At the WC level, the (10-10) face of Hf<sub>2</sub>Si (P-62m) (film 18.8 angstroms in thickness) shows a WF of 3.89 eV.
At the LDA level, HgI<sub>4</sub>In<sub>2</sub>Pb (C2/m) (remark: doubtful: it includes the strain energy of another functional's geometry) shows an E<sub>form</sub> of -0.79 eV per atom.